Computed values

Q: What does hybrid DFT (HSE06) give for rhombohedral LaY4Se5 (R-3m)?
A: The density of states within about 0.2 eV of the Fermi level is 0.455 states/eV per atom.

Q: What does r2SCAN+D3(BJ) give for an ultrathin sheet of monoclinic W2ReS6 (Cm) (2 layers)?
A: The density of states within about 0.2 eV of the Fermi level is 0.488 states/eV per atom.

Q: What does DFT-PBEsol give for the (10-10) trigonal Sc3Pt2 surface (P-3m1) (7.9 Å film)?
A: The density of states within about 0.2 eV of the Fermi level is 0.809 states/eV per atom.

Q: What does DFT (r2SCAN) give for tetragonal CoCu2Al2 (I4mm)?
A: The density of states within about 0.2 eV of the Fermi level is 0.403 states/eV per atom, the spin polarisation near the Fermi level is -21.04 % and the largest spin moment on one atom is 0.951 μB.